Simulation summary

substitutional hydrogen on an oxygen site, H_O, in amorphous indium gallium zinc oxide (In:Ga:Zn = 3:1:2), site-averaged value
functional: DD-PBE0 + transition-state theory with r²SCAN prefactors
remark: a learned potential made the glass; not checked against measurements; in r2SCAN it would probably ionise first at some sites
log10(k/s⁻¹) of the lowest-barrier metal-to-metal H hop at 100 °C, q = +1: -8.4
log10(k/s⁻¹) of the lowest-barrier metal-to-metal H hop at 250 °C, q = +1: -2.4
log10(k/s⁻¹) of the lowest-barrier metal-to-metal H hop at 400 °C, q = +1: 1.0

two H at a single O vacancy site in amorphous In Ga Zn oxide with In, Ga and Zn in the atomic ratio 2:1:2, site-averaged value
functional: DD-PBE0 + transition-state theory with r²SCAN prefactors
remark: a learned potential made the glass; not checked against measurements; a larger cell would probably lower r2SCAN's barrier at some sites
common logarithm of the lowest-barrier rate per second for two H on metal sites combining into H2, q = 0, 100 °C: -7.7
common logarithm of the lowest-barrier rate per second for two H on metal sites combining into H2, q = 0, 250 °C: -1.6
common logarithm of the lowest-barrier rate per second for two H on metal sites combining into H2, q = 0, 400 °C: 1.7